Computed values

With HSE06 on r2SCAN geometries, we obtain for bulk AlAs (F-43m) in which 3.12% of the aluminum sites are occupied by magnesium (impurity density 6.8×10²⁰ cm⁻³) (regularly spaced neutral dopants, constrained to the pristine r2SCAN cell, no SO coupling) (remark: not checked against measurements) an impurity potential seen by holes 0.17 eV from E_V at a crystal momentum transfer of 0.55 Å⁻¹ (rms matrix element × V_cell) of 61 eV Å³.